- 2H delafossite copper gallium oxide, -1% biaxial strain parallel to (0001): r²SCAN frequency of the lowest Γ-point optical mode (negative values denote imaginary frequencies) 53.25 cm⁻¹, mean high-frequency relative permittivity 5.524, long-wavelength index of refraction (isotropic average) 2.350
- hcp yttrium, +1.5% strain along [11-20], no Poisson relaxation: GGA-PBEsol frequency of the lowest Γ-point optical mode (negative values denote imaginary frequencies) 90.78 cm⁻¹
- PbSi2N4 (space group Cc): PET-OMAD-S (machine-learned potential) frequency of the lowest Γ-point optical mode (negative values denote imaginary frequencies) 68.87 cm⁻¹
- barium strontium titanium oxide (Ba2SrTi3O9) (space group P-3m1): SevenNet-l3i5 (machine-learned potential) frequency of the lowest Γ-point optical mode (negative values denote imaginary frequencies) -202.3 cm⁻¹
- GeSi2 (space group P-3m1), +3.6% biaxial strain parallel to (0001): r²SCAN frequency of the lowest Γ-point optical mode (negative values denote imaginary frequencies) 77.89 cm⁻¹
- ordered Al0.5In0.5CuO2 (space group P-3m1), -0.8% biaxial strain parallel to (0001): PBE+D3(BJ) frequency of the lowest Γ-point optical mode (negative values denote imaginary frequencies) 35.98 cm⁻¹
- titanium monosilicide (space group Cmmm), (001)-plane biaxial strain: +4.5%, cell clamped out of plane: PET-OMat-S (machine-learned potential) frequency of the lowest Γ-point optical mode (negative values denote imaginary frequencies) 110.2 cm⁻¹
- WMo3S8 (space group Cm), +1.5% uniaxial strain along [001], other dimensions held: PBE+D3(BJ) frequency of the lowest Γ-point optical mode (negative values denote imaginary frequencies) 34.26 cm⁻¹, mean high-frequency relative permittivity 12.80, long-wavelength index of refraction (isotropic average) 3.578
- titanium molybdenum nitride (TiMoN2) (space group P4/mmm): LDA frequency of the lowest Γ-point optical mode (negative values denote imaginary frequencies) -225.2 cm⁻¹
- In2S2Se (space group Cc): PET-MAD-S 1.6 (machine-learned potential) frequency of the lowest Γ-point optical mode (negative values denote imaginary frequencies) 55.70 cm⁻¹
- ordered Ta0.4Nb0.6C (space group C2/m): SevenNet-l3i5 (machine-learned potential) frequency of the lowest Γ-point optical mode (negative values denote imaginary frequencies) 76.12 cm⁻¹
- ReSSe (space group P63mc): PBE+D3(BJ) frequency of the lowest Γ-point optical mode (negative values denote imaginary frequencies) 24.86 cm⁻¹
- zinc-blende CdTe (space group F-43m), -0.5% uniaxial strain along [001]: GGA-PBE frequency of the lowest Γ-point optical mode (negative values denote imaginary frequencies) 144.1 cm⁻¹
- zinc hafnium phosphide (ZnHfP2) (space group R3m): GGA-PBE frequency of the lowest Γ-point optical mode (negative values denote imaginary frequencies) 46.37 cm⁻¹, mean high-frequency relative permittivity 11.93, long-wavelength index of refraction (isotropic average) 3.453
- zirconium diselenide (space group P-3m1), +2% strain along [1-100], no Poisson relaxation: GFN1-xTB (tight binding) (remark: doubtful: it relaxed to a cell whose proportions differ from the given one's by over 8%) frequency of the lowest Γ-point optical mode (negative values denote imaginary frequencies) 115.8 cm⁻¹
- PtSe2, sheet: GGA-PBE frequency of the lowest Γ-point optical mode (negative values denote imaginary frequencies) 170.4 cm⁻¹
- AlBNSb (space group P-6m2): r2SCAN+D3(BJ)+SOC frequency of the lowest Γ-point optical mode (negative values denote imaginary frequencies) -223.0 cm⁻¹
- rutile SnO2 (space group P42/mnm), +1.5% biaxial strain in the (001) plane: RPBE frequency of the lowest Γ-point optical mode (negative values denote imaginary frequencies) 123.0 cm⁻¹
- ordered PbHf0.5Ti0.5O3 (space group I4mm): GGA-PBEsol frequency of the lowest Γ-point optical mode (negative values denote imaginary frequencies) -36.38 cm⁻¹, mean high-frequency relative permittivity 6.908, long-wavelength index of refraction (isotropic average) 2.628, extraordinary minus ordinary refractive index -0.053
- GdFe2Ge2 (space group I4/mmm): PET-OMat-S (machine-learned potential) frequency of the lowest Γ-point optical mode (negative values denote imaginary frequencies) 108.7 cm⁻¹
- ordered Hf0.5Zr0.5N (space group P4/mmm), -3% biaxial strain parallel to (001): BLYP frequency of the lowest Γ-point optical mode (negative values denote imaginary frequencies) 164.7 cm⁻¹
- Ti (space group P6/mmm): GGA-PBE frequency of the lowest Γ-point optical mode (negative values denote imaginary frequencies) 135.3 cm⁻¹
- arsenic, atomically thin sheet: GGA-PBEsol frequency of the lowest Γ-point optical mode (negative values denote imaginary frequencies) 244.1 cm⁻¹
- In6P5As (space group C222), -1.6% biaxial strain parallel to (001): r²SCAN frequency of the lowest Γ-point optical mode (negative values denote imaginary frequencies) 59.19 cm⁻¹
- scandium gallium antimonide (ScGaSb2) (space group P3m1): LDA frequency of the lowest Γ-point optical mode (negative values denote imaginary frequencies) 23.39 cm⁻¹
- lithium scandium bismuth oxide (LiScBi2O7) (space group C2): SevenNet-0 (machine-learned potential) frequency of the lowest Γ-point optical mode (negative values denote imaginary frequencies) 46.36 cm⁻¹
- intermetallic MnFe2 (space group P-3m1), -4.5% biaxial strain parallel to (0001): r²SCAN frequency of the lowest Γ-point optical mode (negative values denote imaginary frequencies) 161.2 cm⁻¹
- antifluorite lithium telluride, uniaxial strain ε = +2.25% along [001]: PBEsol+D3(BJ) frequency of the lowest Γ-point optical mode (negative values denote imaginary frequencies) 284.8 cm⁻¹
- t-zirconia, -2.4% biaxial strain parallel to (001): GGA-PBEsol frequency of the lowest Γ-point optical mode (negative values denote imaginary frequencies) 151.0 cm⁻¹
- ordered Ta0.5Nb0.5P (space group Imm2): LDA frequency of the lowest Γ-point optical mode (negative values denote imaginary frequencies) 162.4 cm⁻¹
- ordered Sn0.2Si0.3Ge0.5 (space group R3m): GFN1-xTB (tight binding) frequency of the lowest Γ-point optical mode (negative values denote imaginary frequencies) 27.71 cm⁻¹
- indium copper aluminum oxide (InCuAl2O4) (space group P-6m2): LDA frequency of the lowest Γ-point optical mode (negative values denote imaginary frequencies) 59.88 cm⁻¹